First-principles data

r2SCAN on HSE06 geometries gives the C_O-Lu_Hf complex in m-HfO2 (charge +2, spin 1/2, on the O site with 3 Hf at a mean 2.08 Å, about C1 symmetry, nucleus: O with 1 C at 1.41 Å and 3 Hf at 2.22 to 2.53 Å, 1.41 Å from the atom with the most spin) (remark: in a test radical the isotropic part was over 25% off the all-electron value) a ¹⁷O hyperfine coupling (Axx + Ayy + Azz)/3 of -18.1 MHz and a ¹⁷O dipolar hyperfine coupling T (A∥ = a_iso + 2T) of -13.6 MHz.